With MACE-MPA-0 (machine-learned potential), we obtain for Mo3B4 (space group Immm) a shear modulus (Hill average) of 205.8 GPa, a Young's modulus (Hill average) of 516.8 GPa, a Poisson's ratio (Hill average) of 0.255, a longitudinal speed of sound in a polycrystal of 8.798 km/s, a transverse speed of sound in a polycrystal of 5.043 km/s and an elastic Debye temperature of 781.9 K. Calculations on rhombohedral AgNi2IO6 (space group R3) with r2SCAN (remark: not the ground state) yield a shear modulus (Hill average) of 42.12 GPa, a Young's modulus (Hill average) of 115.0 GPa, an elastic constant C11 of 233.3 GPa, an elastic constant C12 of 127.5 GPa, an elastic constant C13 of 93.75 GPa and an elastic constant C33 of 194.0 GPa.